## c-Si, fluorine interstitial paired with a single vacancy, charge +1, Cs symmetry, local vibrational mode: the only one, mainly a stretch of Si-F
HSE06 at r2SCAN's lattice results
remark: the structure may be metastable in r2SCAN
harmonic mode frequency ω (64-site supercell, Brillouin zone sampled at one point): 712 cm-1

## wurtzite ZnO, hydrogen interstitial paired with a zinc monovacancy, charge -1, Cs symmetry, local vibrational mode: the highest of 5 found about its light atoms, mainly a stretch of O-H
RPBE at r2SCAN's lattice results
remark: further local modes may be missing
harmonic wavenumber: 3358 cm-1

## amorphous SiO₂ surface model (OH coverage = 4.1 nm⁻²), band of the C-C stretch of CH bonded to two C (mixed with the bend of CH bonded to two C; skeletal bend at Si bonded to C and three O; the 3rd highest in wavenumber of 4 such; one mode per cell) at the reacting site after the step O-H* + SiPh(OMe)3 → O-SiPh(OMe)2* + MeOH, cell area 1.5 nm²
r2SCAN+rVV10 results
remark: such values missed their lab check in r2SCAN+rVV10; one small patch, and a learned potential made the glass; the product may have lower forms
harmonic wavenumber: 1324 cm-1

## OH-terminated α-Al₂O₃(0001) with 15.3 bridging OH nm⁻², band of the bend of OH bonded to two Al (the 3rd highest in wavenumber of 3 such; one mode per cell) at the reacting site before the step O-H* + SiCl4 → O-SiCl3* + HCl, cell area 1.4 nm²
DFT-PBEsol results
remark: such values missed their lab check in r2SCAN+rVV10; less sure, as it couples to atoms that were held
harmonic wavenumber: 738 cm-1

## (3 NH₂ + NH₃)/GaN(0001) with one adsorbate atop every surface Ga, band of the scissor of NH2 bonded to Ga (the 3rd highest in wavenumber of 4 such; 2 modes per cell), cell area 1.0 nm²
r2SCAN+rVV10 results
remark: the slab has an unscreened polarization field
intensity-weighted band center in the harmonic approximation: 1567 cm-1
vibrational wavenumber in the harmonic approximation with hydrogen exchanged for deuterium: 1147 cm-1

## (1̄11) facet of monoclinic HfO₂ hydroxylated to 2.3 terminal and 2.3 bridging OH sites per nm², band of the rock of CH3 bonded to C (mixed with the twist of CH2 bonded to C and S; C-C stretch of CH3 bonded to C; the higher in wavenumber of 2 such; 2 modes per cell) at the reacting site after the step OH* + EtSH → SEt* + H2O, cell area 1.3 nm²
rev-vdW-DF2 results
remark: such values missed their lab check in r2SCAN+rVV10; the product may have lower forms
intensity-weighted band center in the harmonic approximation: 1026 cm-1

## beta-Si₃N₄ in P6₃/m, phosphorus replacing silicon paired with phosphorus replacing silicon, charge -2, C1 symmetry, local vibrational mode: the 3rd highest of 4 found about its light atoms, in a phonon gap
HSE06 at r2SCAN's lattice results
remark: its lab check passed, but had no case like this; further local modes may be missing
harmonic wavenumber: 805 cm-1

## gaseous [CuF]2, name: copper monofluoride dimer
ωB97X-D3(BJ) results
vibrational wavenumber in the harmonic approximation (mode 1 out of 6, lowest first): 81 cm-1
vibrational wavenumber in the harmonic approximation (mode 2 out of 6, lowest first): 167 cm-1
vibrational wavenumber in the harmonic approximation (mode 3 out of 6, lowest first): 195 cm-1
vibrational wavenumber in the harmonic approximation (mode 4 out of 6, lowest first): 344 cm-1
vibrational wavenumber in the harmonic approximation (mode 5 out of 6, lowest first): 484 cm-1
vibrational wavenumber in the harmonic approximation (mode 6 out of 6, lowest first): 641 cm-1